Calculations on orthorhombic NaAcPb2Se2S2 (Imm2) with SevenNet-l3i5 (machine-learned potential) yield a formation energy per atom of -1.2 eV/atom. With PBEsol, we obtain for SrScPd2Al (I-4m2) a near-Fermi-level density of states (DOS, window half-width ≈ 0.2 eV) of 0.674 states/eV per atom, a VRH shear modulus G of 22.08 GPa, a polycrystalline Young's modulus (Hill) of 60.50 GPa, a C11 of 96.21 GPa, a C12 of 70.92 GPa and a C13 of 62.69 GPa. With r2SCAN, we obtain for a (010)-oriented film of Cs2HOCl (thickness: approx. 9 Å, indexing: ordered cell, substitution: Rb for outermost Cs) an ionization potential (IP) of 4.9 eV. With r2SCAN, we obtain for orthorhombic TaVCu (Cmmm) a formation energy per atom of 0.1 eV/atom. With r2SCAN, we obtain for a neutral In vacancy in Ca4InSb (P4/mmm) (24-atom cell) a near-Fermi-level density of states (DOS, window half-width ≈ 0.4 eV) of 0.481 states/eV per atom. With r2SCAN, we obtain for the (110) surface plane of cubic Nb3Cr (Fm-3m) (9.0 Å thick film) a work function Φ of 4.5 eV. With r²SCAN+D3(BJ), we obtain for a two-dimensional (2D) nanosheet of monoclinic AgGeSeS2 (C2/m) (number of layers: 1) a cleavage energy E_cl of 0.3 J/m2. With rev-vdW-DF2, we obtain for tetragonal CuAl2AsSe2 (I-4m2) a conduction-band effective mass of 0.14 m₀.